According to r²SCAN, Al3 La2 O9 Sr1(110) surface (No. 123) has a surface energy σ of 1.44 J/m2.